formula & symmetry & method & formation energy [eV per atom] \\
\hline
tetragonal H2RhSc & P4/mmm, #123 & r2SCAN meta-GGA & -0.63 \\
MoReBe4 & F-43m & r2SCAN meta-GGA & -0.40 \\
orthorhombic AuI2K5O2 & Pbam, #55 & r2SCAN+rVV10 & -1.42 \\
trigonal BiIPo & P-3m1, #164 & rev-vdW-DF2 & -0.30 \\